Q: What does r2SCAN+rVV10 give for Ca4N2S in Cmcm?
A: The E_f is -1.4 eV/atom.

Task: estimate the r2SCAN with HSE06 band edges result for a ScZr/amorphous Al2O3 stack (remark: a learned potential made the glass; doubtful).
Answer: Schottky barrier Φ_p 4.76 eV